Simulation summary

DFT (PBE) gives trigonal AlBN₂ in P3m1 (uniaxial strain ∥ [0001]: -1.2%) a volume of 8.3 Å³/atom.

DFT (PBEsol) predicts that MAX-phase Cr₂AlC has a volume of 10.8 Å³/atom.

DFT (PBEsol) predicts that Nb2CN in R-3m (-1.5% biaxial strain in the (10-10) plane) has a volume of 10.6 Å³/atom.

r2SCAN meta-GGA predicts that monoclinic Ag₅CuSn₂ in Pm has a volume of 18.1 Å³/atom.

DFT (PBEsol) gives hexagonal TaV₄WC₆ in P-6 ((0001) in-plane biaxial strain of -1.6%) a volume of 9.5 Å³/atom.

DFT (PBE) predicts that rhombohedral SnC in R-3m has a volume of 17.1 Å³/atom.

DFT (PBEsol) gives tetragonal BaNi₂As₂ in I4/mmm (at a pressure of 20 GPa) a volume of 15.7 Å³/atom.

DFT (PBEsol) gives LiScF4 in R-3m (at 7.5 GPa) a volume of 10.1 Å³/atom.

PET-OMat-S (machine-learned potential) predicts that rhombohedral TaAlCSi in R3m has a volume of 13.4 Å³/atom.

DFT (PBE) predicts that cubic Cd₄S₃Se in P-43m (uniaxial strain ∥ [110]: +2%) has a volume of 27.1 Å³/atom.

SevenNet-0 (machine-learned potential) gives MgCNi3 in Pm-3m (at 6 GPa) a volume of 10.7 Å³/atom.

MACE-MPA-0 (machine-learned potential) predicts that tetragonal LaNi₂Sn₂ in I4/mmm has a volume of 21.3 Å³/atom.

DFT (PBEsol) predicts that wurtzite GaSb in P6₃mc (uniaxial strain ∥ [11-20]: -2.4%) has a volume of 28.2 Å³/atom.

DFT (PBE) gives tetragonal WRu in P4/mmm a volume of 15.0 Å³/atom.

rigid-ion Morse (force field) predicts that tetragonal TiSiO₄ in I4₁md ((100) in-plane biaxial strain of -0.75%) has a volume of 9.3 Å³/atom.

SevenNet-l3i5+D3(BJ) (machine-learned potential) predicts that CTi3O8 in R3m has a volume of 20.0 Å³/atom.